InGaZnO4 quenched into the amorphous state at 270 K ps⁻¹, Ga atom (neighbours O at 1.81, 1.85 and 1.99 Å; H at 1.55 Å; nearest metal Zn at 2.70 Å; 1.55 Å from the defect) at interstitial H (charge -1; as H on metal; nearest metals Ga at 1.6 Å, Zn at 3.0 Å, In at 3.0 Å, Zn at 3.1 Å and Ga at 3.2 Å) by LAK ΔSCF on r²SCAN geometries (remark: not checked against measurements; a learned potential made the glass; usually not the lowest form at this charge; includes a lasting rearrangement of the glass; without the cell's charged background, about 0.2 eV higher per unit of positive charge) -> Ga 2p binding energy relative to the average for gallium in the defect-free film -0.22 eV